DFT results

DFT (r2SCAN) run on Ba1 Mg1 Zn2 in Pnma, #62 finished: density = 4.51 g/cm³, energy above competing phases = 31 meV/atom, cohesive energy = 1.84 eV/atom, states at Fermi level = 0.49 per eV per atom
hybrid DFT (HSE06) run on Ca2 Nb1 O6 Sc1 in P21/c, #14 (remark: without LO-TO splitting) finished: top optical phonon = 810 cm⁻¹
DFT (r2SCAN) run on Be1 Bi1 P1 Si1 in Cc, #9 finished: lattice thermal conductivity in its best direction at 300 K by the Boltzmann equation in r2SCAN = 35.17 W/(m K)
Boltzmann equation in r2SCAN run on Na3 O2 Tl1 in Pnma, #62 finished: share of the lattice thermal conductivity that is tunnelling between modes at 300 K by the Boltzmann equation in r2SCAN = 9.02 %, ratio of the lattice thermal conductivity in r2SCAN at 300 K in the best direction to that in the worst = 1.3, lattice thermal conductivity in r2SCAN at 300 K in the worst direction = 2.68 W/(m K), mean width of the phonons, as a share of their frequency, in r2SCAN at 300 K = 2.7 %, mean lattice thermal conductivity at 300 K by the Boltzmann equation in r2SCAN = 2.99 W/(m K)
DFT (r2SCAN) run on Mg2 S1 Se2 Zn1 in Cmc21, #36 finished: lattice thermal conductivity along a at 300 K by the Boltzmann equation in r2SCAN = 9.80 W/(m K), lattice thermal conductivity along b at 300 K by the Boltzmann equation in r2SCAN = 10.76 W/(m K), lattice thermal conductivity along c at 300 K by the Boltzmann equation in r2SCAN = 11.11 W/(m K), free path beyond which half of the heat is carried at 300 K by the Boltzmann equation in r2SCAN = 143.6 nm, mean lattice thermal conductivity with one isotope of each element at 300 K by the Boltzmann equation in r2SCAN = 10.97 W/(m K), share of the heat-carrying phonons' scattering that is by four-phonon collisions at 300 K by the Boltzmann equation in r2SCAN = 11.0 %
DFT (r2SCAN) run on Mg12 Y1 in I4/mmm, #139 finished: ratio of the second-greatest to the greatest of the three principal plasma energies = 0.74, share of sunlight that a flat surface absorbs = 21 %, transmittance of daylight through a film 10 nm thick = 18 %, plasmonic quality −ε1/ε2 at 633 nm = 1.23, reflectance at 633 nm = 80 %, contrast of the reflectance between polarisations at 633 nm = 2 points
DFT (r2SCAN) run on TiTa3 in Fm-3m finished: ratio of the second-greatest to the greatest of the three principal plasma energies = 1, share of sunlight that a flat surface absorbs = 35 %, transmittance of daylight through a film 200 nm thick = 0.00 %, plasmonic quality −ε1/ε2 at 555 nm = 0.00, reflectance at 555 nm = 38 %, contrast of the reflectance between polarisations at 555 nm = 0 points
DFT (r2SCAN) run on Al1 Cr1 Fe2 in Fm-3m, #225 finished: shear modulus = 82 GPa, Young's modulus = 204 GPa